{"compound": "vacant Si site near the SiO2/Si(001) interface (structural model 3)", "system": "site with 4 bonded Si neighbours, 4.8 Å into Si from interface 2", "method": "HISS", "remark": "one site in one model; a nearby site is lower; a lower state of another sort isn't counted; not converged with the cell's size; the same calculation in HSE06 missed its lab check", "(+1/0) charge transition level above the Si VBM [eV]": 0.26}